{"formula": "Cu3Ag3In2", "sg": "R-3m, no. 166", "case": "-1.5% equibiaxial strain in (10-10)", "xc": "GGA-PBEsol", "remark": "doubtful: the k-mesh, or the interpolation on it, may be too coarse", "electronic DOS in a window of about ±0.2 eV centered on the Fermi energy [states/eV per atom]": 0.295}
{"formula": "Pb2Sn2HgS5", "sg": "Cm", "case": "Cm order with 62% unlike pairs", "xc": "SevenNet-0 (machine-learned potential)", "formation energy [eV per atom]": -0.41}
{"formula": "ScH3", "sg": "R-3c", "case": "at 10 GPa", "xc": "r²SCAN", "electronic DOS in a window of about ±0.2 eV centered on the Fermi energy [states/eV per atom]": 0.042}
{"formula": "Ti2Ta2Nb2C3", "sg": "C2/m, no. 12", "case": "-0.75% equibiaxial strain in (001)", "xc": "rev-vdW-DF2", "electronic DOS in a window of about ±0.2 eV centered on the Fermi energy [states/eV per atom]": 0.473, "strain energy [meV atom⁻¹]": 1.591, "average in-plane stress (tensile positive) [GPa]": -2.867}
{"formula": "Pb3ZnSe3Te", "sg": "Pmm2, no. 25", "xc": "mTASK", "directional harmonic mean hole mass ⟨1/m_h*⟩⁻¹ [m_0]": 0.593}
{"formula": "BaPbTi2O6", "sg": "Amm2", "xc": "r²SCAN", "calculated smallest valence-to-conduction band gap at the same k-point [eV]": 2.190}
{"formula": "CsBiS2", "sg": "R3m, no. 160", "xc": "r²SCAN", "bulk elastic modulus [GPa]": 40}
{"formula": "PCl2", "sg": "P-1, no. 2", "xc": "PET-OMAD-S+D3(BJ) (machine-learned potential)", "cell volume per atom [Å3/atom]": 24.5}
{"formula": "Na2Ta2Se3S", "sg": "P3m1, no. 156", "case": "+2% (0001) biaxial strain, out-of-plane dimension fixed", "xc": "GGA-PBEsol", "m_e* [m_0]": 0.50}
{"formula": "BaGeF", "sg": "R-3m, no. 166", "xc": "r²SCAN", "cell volume per atom [Å3/atom]": 23.9}
{"formula": "Cd4GeSiO8", "sg": "P2/m, no. 10", "case": "+2.4% (010) biaxial strain, out-of-plane dimension fixed", "xc": "rev-vdW-DF2", "remark": "doubtful", "directional harmonic mean hole mass ⟨1/m_h*⟩⁻¹ [m_0]": 4.149}
{"formula": "MgCuAlTe3", "sg": "Cm", "xc": "HSE", "formation energy [eV per atom]": -0.67}